DFT results

Calculations on Hf2GaC (space group P6_3/mmc) with DFT (r2SCAN) yield a ratio of the second-greatest to the greatest of the three principal plasma energies of 1, a share of sunlight that a flat surface absorbs of 48 %, a transmittance of daylight through a film 200 nm thick of 0.00 %, a plasmonic quality −ε1/ε2 at 555 nm of 0.00, a reflectance at 555 nm of 48 % and a contrast of the reflectance between polarisations at 555 nm of 2 points.